{"formula": "SiB3N4", "sg": "No. 166", "xc": "DFT (r2SCAN)", "net magnetization [μB/atom]": 0.00}